First-principles data

According to r²SCAN+U, MnInTaO6 (P42nm) has a shear modulus of 101 GPa, a Young's modulus of 264 GPa, a Poisson ratio of 0.30, a density of 7.35 g/cm³, a hydrostatic bulk modulus of 220 GPa and a universal anisotropy index of 1.4. According to r²SCAN, Y6Rh5Cu (Cmmm) has a shear modulus of 34.4 GPa, a Young's modulus of 93.2 GPa, a Poisson ratio of 0.36, a density of 7.66 g/cm³, a hydrostatic bulk modulus of 108 GPa and a universal anisotropy index of 0.03. According to r²SCAN, Mn2Se3 (C2/m) has a shear modulus of 28.1 GPa, a Young's modulus of 69.4 GPa, a Poisson ratio of 0.24, a density of 5.33 g/cm³, a hydrostatic bulk modulus of 43.6 GPa and a universal anisotropy index of 0.20. According to r²SCAN, ZrTi2Co3 (P4/mmm) has a shear modulus of 75.0 GPa, a Young's modulus of 193 GPa, a Poisson ratio of 0.28, a density of 7.02 g/cm³, a hydrostatic bulk modulus of 148 GPa and a universal anisotropy index of 0.03. At the r²SCAN level, Pb2In(PO4)(P2O7) (P21/c) shows a shear modulus of 32.5 GPa, a Young's modulus of 82.2 GPa, a Poisson ratio of 0.26, a density of 5.71 g/cm³, a hydrostatic bulk modulus of 54.7 GPa and a universal anisotropy index of 0.50. At the r²SCAN level, Sc4MgO (C2/c) shows a shear modulus of 34.3 GPa, a Young's modulus of 87.9 GPa, a Poisson ratio of 0.28, a density of 3.06 g/cm³, a hydrostatic bulk modulus of 66.3 GPa and a universal anisotropy index of 0.34. At the r²SCAN level, BaLaMg4Pt2 (Amm2) shows a shear modulus of 24.8 GPa, a Young's modulus of 63.9 GPa, a Poisson ratio of 0.29, a density of 6.40 g/cm³, a hydrostatic bulk modulus of 49.2 GPa and a universal anisotropy index of 0.86. According to r²SCAN, Ag3Zn (P4/mmm) has a shear modulus of 27.5 GPa, a Young's modulus of 75.9 GPa, a Poisson ratio of 0.38, a density of 9.84 g/cm³, a hydrostatic bulk modulus of 105 GPa and a universal anisotropy index of 3.0.